crystal	symmetry	theory	compression modulus [GPa]
Sr6Ge3N4	Ccce	GGA-PBEsol	44